{"formula": "O vacancy with added NH near the interface of SiO2 on Si0.75Ge0.25(001) strained to Si", "case": "at a depth of 0.3 Å in the Si₀.₇₅Ge₀.₂₅ from interface 1", "xc": "r2SCAN", "remark": "one site in one model; this method missed its lab check", "bond length N-H (q = 0) [Å]": 1.016, "harmonic N-H stretching-mode wavenumber (q = 0) [cm^-1]": 3515, "anharmonic N-H stretch wavenumber, charge state 0 [cm^-1]": 3373, "harmonic vibrational frequency of the N-D stretch, charge 0 [cm^-1]": 2569, "ν_anh(N-D), charge 0 [cm^-1]": 2492}
{"formula": "nitrogen dangling bond with two Si neighbours and one Ga neighbour plus an added H atom, near the interface of Si₃N₄ grown on the polar faces of GaN", "case": "interface 1, GaN (0001) (Ga face)/amorphous Si₃N₄, d = 1.1 Å into the Si₃N₄", "xc": "r2SCAN", "remark": "one site in one model; this method missed its lab check", "bond length N-H (q = 0) [Å]": 1.033, "harmonic N-H stretching-mode wavenumber (q = 0) [cm^-1]": 3089, "anharmonic N-H stretch wavenumber, charge state 0 [cm^-1]": 2820, "harmonic vibrational frequency of the N-D stretch, charge 0 [cm^-1]": 2257, "ν_anh(N-D), charge 0 [cm^-1]": 2115}